| Formula | Symmetry | Method | Result | experiment |
|---|---|---|---|---|
| Ag5 Cl9 Ge2 | P-1 | HSE | computed min. direct gap 2.23 eV | - |
| B2 Be1 O7 Y2 | P-42₁m | r²SCAN | computed min. direct gap 5.93 eV | - |
| Re1 S1 Te1 | F-43m | HSE | computed min. direct gap 1.16 eV | - |
| CsInSe2 | Immm | r2SCANh | computed min. direct gap 2.78 eV; mass density 4.28 g/cm³ | - |
| ScVO3 | P63mc | r2SCAN+U+rVV10 | computed min. direct gap 0.41 eV | - |
| Fe1 Na1 O1 Se1 | Pna2₁ | r²SCAN | computed min. direct gap 1.61 eV | - |
| Ba1 In1 Li1 P2 | P3m1 | GGA-PBE | computed min. direct gap 0.06 eV | - |
| Cu1 O2 Pb1 Tl1 | P-1 | HSE | computed min. direct gap 1.68 eV | - |
| Mg2TcO4 | C2/c | r²SCAN | computed min. direct gap 2.20 eV | - |
| RbPbLuF6 | Cmc21 | GGA-PBE | computed min. direct gap 5.45 eV | - |
| LiBiF4 | I41/a | r²SCAN | computed min. direct gap 5.63 eV | - |
| K3 O4 Ru1 | P-1 | r²SCAN | computed min. direct gap 0.61 eV | - |
| PtBr4 | P2/c | HSE | computed min. direct gap 2.00 eV | - |
| TlBiS2 | R-3m | HSE | computed min. direct gap 0.79 eV | band gap 0.4 eV |
| NaSnF3 | R3c | HSE06+D3 | computed min. direct gap 5.05 eV; mass density 4.01 g/cm³; energy relative to competing phases 25 meV/atom | - |
| Al1 Ca1 Ge1 H1 | P3m1 | HSE | computed min. direct gap 1.78 eV | - |